## In₄P₃Sb (R3m)
optB88-vdW results
calculated highest occupied to lowest unoccupied eigenvalue gap: 0.000 eV

## Al₃IrRu₂Sc₃(101̄0) surface (P6̄2m), 17.6 Å thick
rev-vdW-DF2 results
remark: doubtful: it includes the strain energy of another functional's geometry
surface energy: 1.78 J/m^2